First-principles data

Task: estimate the r2SCAN+rVV10 result for GaS [R3m, rhombohedral] (600 K).
Answer: lattice contribution to the thermal conductivity 12 W/(m K), lattice thermal conductivity κl in the absence of isotopic disorder 12 W/(m K), lattice thermal conductivity of a polycrystal with 100 nm grains 7.1 W/(m K), lattice thermal diffusivity 6.3 mm²/s, CV per unit volume 1.87 MJ/(m³ K) and heat-capacity-weighted anharmonic linewidth (% of frequency) 1.3

Task: estimate the DFT-r2SCAN result for MnTiVSe₄ [Cm, monoclinic] (600 K).
Answer: phononic part of the thermal conductivity for heat flow along the crystallographic a axis 1.1 W/(m K), lattice thermal conductivity κl in the b direction 2.0 W/(m K) and c-axis lattice thermal conductivity 1.5 W/(m K)

Task: estimate the r2SCAN+rVV10 result for HgI2-type ZnCl₂ (300 K).
Answer: lattice contribution to the thermal conductivity 2.8 W/(m K), lattice thermal conductivity κl in the absence of isotopic disorder 2.9 W/(m K), lattice thermal conductivity of a polycrystal with 100 nm grains 2.4 W/(m K), lattice thermal diffusivity 1.7 mm²/s, CV per unit volume 1.63 MJ/(m³ K) and heat-capacity-weighted anharmonic linewidth (% of frequency) 2.5

Task: estimate the DFT-r2SCAN result for SrHf(BO₃)₂ [R3̄, rhombohedral] (600 K).
Answer: lattice contribution to the thermal conductivity 2.6 W/(m K), lattice thermal conductivity κl in the absence of isotopic disorder 2.6 W/(m K), lattice thermal conductivity of a polycrystal with 100 nm grains 2.2 W/(m K), lattice thermal diffusivity 0.90 mm²/s, CV per unit volume 2.91 MJ/(m³ K) and heat-capacity-weighted anharmonic linewidth (% of frequency) 4.4

Q: What does DFT-r2SCAN give for CaLa₂PdO₆ [P2₁/c, monoclinic] (300 K)?
A: The phononic part of the thermal conductivity for heat flow along the crystallographic a axis is 3.4 W/(m K), the lattice thermal conductivity κl in the b direction is 3.0 W/(m K) and the c-axis lattice thermal conductivity is 3.3 W/(m K).

Task: estimate the r2SCAN+rVV10 result for AgCuIn2Se4 [I-4] (at 300 K).
Answer: lattice contribution to the thermal conductivity 1.7 W/(m K), lattice thermal conductivity κl in the absence of isotopic disorder 1.7 W/(m K), lattice thermal conductivity of a polycrystal with 100 nm grains 1.1 W/(m K), lattice thermal diffusivity 1.1 mm²/s, CV per unit volume 1.54 MJ/(m³ K) and heat-capacity-weighted anharmonic linewidth (% of frequency) 4.4

Q: What does r2SCAN+U give for CdVO₃ [Pnma, orthorhombic] (300 K)?
A: The phononic part of the thermal conductivity for heat flow along the crystallographic a axis is 2.8 W/(m K), the lattice thermal conductivity κl in the b direction is 5.3 W/(m K) and the c-axis lattice thermal conductivity is 2.5 W/(m K).

Q: What does r2SCAN+rVV10 give for BaSrMgS₃ [Pnma, orthorhombic] (600 K)?
A: The phononic part of the thermal conductivity for heat flow along the crystallographic a axis is 1.1 W/(m K), the lattice thermal conductivity κl in the b direction is 1.6 W/(m K) and the c-axis lattice thermal conductivity is 0.95 W/(m K).

Q: What does DFT-r2SCAN give for BeSnAsP [I212121] (at 600 K)?
A: The lattice contribution to the thermal conductivity is 11 W/(m K), the lattice thermal conductivity κl in the absence of isotopic disorder is 11 W/(m K), the lattice thermal conductivity of a polycrystal with 100 nm grains is 4.7 W/(m K), the lattice thermal diffusivity is 5.8 mm²/s, the CV per unit volume is 1.88 MJ/(m³ K) and the heat-capacity-weighted anharmonic linewidth (% of frequency) is 1.0.

Task: estimate the DFT-r2SCAN result for NiCr₂Se₄ [C2/m, monoclinic] (600 K).
Answer: lattice contribution to the thermal conductivity 2.2 W/(m K), lattice thermal conductivity κl in the absence of isotopic disorder 2.2 W/(m K), lattice thermal conductivity of a polycrystal with 100 nm grains 1.9 W/(m K), lattice thermal diffusivity 1.0 mm²/s, CV per unit volume 2.17 MJ/(m³ K) and heat-capacity-weighted anharmonic linewidth (% of frequency) 3.2

Task: estimate the DFT-r2SCAN result for HgP₂ [Pna2₁, orthorhombic] (300 K).
Answer: lattice contribution to the thermal conductivity 1.9 W/(m K), lattice thermal conductivity κl in the absence of isotopic disorder 1.9 W/(m K), lattice thermal conductivity of a polycrystal with 100 nm grains 1.1 W/(m K), lattice thermal diffusivity 1.2 mm²/s, CV per unit volume 1.59 MJ/(m³ K) and heat-capacity-weighted anharmonic linewidth (% of frequency) 2.2

Q: What does DFT-r2SCAN give for larnite (Ca₂SiO₄) (300 K)?
A: The lattice contribution to the thermal conductivity is 2.9 W/(m K), the lattice thermal conductivity κl in the absence of isotopic disorder is 2.9 W/(m K), the lattice thermal conductivity of a polycrystal with 100 nm grains is 2.5 W/(m K), the lattice thermal diffusivity is 1.2 mm²/s, the CV per unit volume is 2.46 MJ/(m³ K) and the heat-capacity-weighted anharmonic linewidth (% of frequency) is 2.7.